Calculated properties

At the PBE level, the (0 1 0) facet of AlAsGa2P2 (#44) (5.9 Å film) shows a valence band maximum below the vacuum level of 5.40 eV.
At the PBE level, the (1 0 0) facet of FeNi6 (#12) (12.4 Å film) shows a specific surface energy of 2.18 J/m².
According to r²SCAN, zinc-blende ZnS (#216) has a cell parameter a of 5.389 Å. When it is measured, a = 5.41 Å (cubic, 300 K).
At the r2SCAN+rVV10 level, AlIn3O10P2 (#1) (remark: doubtful: it includes the strain energy of another functional's geometry) shows an excess enthalpy over a mechanical mixture of P-1 In2PO5 and P-1 Al2PO5 of 30.76 meV per atom.